First-principles data

| compound | space group | theory | remark | result |
|---|---|---|---|---|
| Zr12IrIn3 | P4/mmm, #123 | r2SCAN | - | formation energy from the elements -0.29 eV/atom |
| La3MgPt2AuIn2 | Amm2, #38 | r2SCAN | - | reflectance at a wavelength of 450 nm 47 %; reflectance at a wavelength of 550 nm 55 %; reflectance at a wavelength of 633 nm 55 %; reflectance at a wavelength of 650 nm 58 % |
| SrMgVF6 | P-31c, #163 | r2SCAN with spin–orbit coupling | - | orbital moment μ_L of V for spins parallel to the c axis -0.027 μB; V orbital moment for magnetization along [1 −1 0] -0.025 μB |
| CaAuIn | Pnma, #62 | r2SCAN | metallic, and in good metals electrons carry most of the heat | Pugh ratio (K/G) 2.71; longitudinal elastic wave velocity (v_l) 3.44 km s⁻¹; v_t 1.71 km s⁻¹; average sound velocity 1.92 km s⁻¹; Debye temperature 199 K; κ_ph,min 0.46 W/mK |
| Zr3MnAl3Si2 | P-62m | r2SCAN | - | net magnetic moment μ 0.00 μ_B/atom |
| HfTi4Rh | C2/m, #12 | r2SCAN | - | NN Ti–Rh separation 2.55 Å; closest Ti–Ti contact distance 2.68 Å; NN Hf–Rh separation 2.75 Å |
| La2NCl | R-3m, #166 | r2SCAN | - | bare plasma frequency ω_pl 2.58 eV; root-mean-square Fermi velocity 4.78 ×10⁵ m/s; figure of merit ρ_0λ 39.9 ×10⁻¹⁶ Ω m²; min. plasma freq. 0.88 eV; largest principal plasma frequency 3.10 eV; ρλ along the most favorable axis 28.7 ×10⁻¹⁶ Ω m² |
| InBi | Immm, #71 | r2SCAN+rVV10 | - | In-site V_zz -5.27 ×10²¹ V/m²; EFG asymmetry (In) 0.55; In quadrupolar coupling constant C_Q (absolute value) 98.3 MHz; In NQR frequency ν_NQR (highest line) 16.0 MHz; Bi-site V_zz 29.4 ×10²¹ V/m²; EFG asymmetry (Bi) 0.84 |